Simulation summary

| compound | case | method | remark | result |
|---|---|---|---|---|
| gas-phase electron-impact dissociative ionization ZrF(OH)3 + e⁻ → F⁺ + Zr(OH)3 + 2e⁻ | - | CCSD(T)//ωB97X-D3(BJ) | not checked against measurements | thermochemical reaction threshold ΔE(0 K) 24.03 eV |
| a-InGaZnO4 cooled at a rate of 3 × 10¹² K/s | In atom (with a share of the trapped electrons; neighbours O at 2.10, 2.21, 2.22 and 2.24 Å; nearest metal In at 2.80 Å; 4.08 Å from the defect) at interstitial H (charge -1; as a hydroxyl; nearest metals Ga at 2.4 Å, Ga at 2.5 Å, Zn at 2.5 Å, Ga at 2.6 Å and In at 2.7 Å) | LAK on r2SCAN geometries | such values missed their lab check, which had only other elements; a learned potential made the glass; metals trap two of the electrons, and in HSE06 such forms are almost never as stable as charge +1; includes a lasting rearrangement of the glass; the sign means little, as η is near 1 | C_Q (e²qQ/h) of ¹¹⁵In -247 MHz; EFG tensor asymmetry 0.91 |